Calculated properties

Q: What does r2SCAN+U give for CsFe2F7 [P4/mbm, No. 127]?
A: The ρ_calc is 4.03 g/cm3 and the formation energy with respect to competing phases is 3 meV/atom.

Task: estimate the DFT (r2SCAN) result for GdRu3Si2 [P6/mmm, No. 191].
Answer: ρ_calc 8.88 g/cm3, formation energy with respect to competing phases 104 meV/atom, cohesive energy 6.06 eV atom⁻¹ and Fermi-level density of states 0.58 per eV per atom

Task: estimate the DFT (r2SCAN) result for niobium diphosphide (NbP2) [C2/m, No. 12].
Answer: ρ_calc 5.33 g/cm3, formation energy with respect to competing phases -26 meV/atom, cohesive energy 5.17 eV atom⁻¹ and Fermi-level density of states 0.04 per eV per atom
In experiments on it, the density is 5.392 g/cm³ (X-ray).

Q: What does r2SCAN+rVV10 give for TaWS4 [Pmma]?
A: The ρ_calc is 7.24 g/cm3, the formation energy with respect to competing phases is 13 meV/atom, the cohesive energy is 5.89 eV atom⁻¹ and the Fermi-level density of states is 0.35 per eV per atom.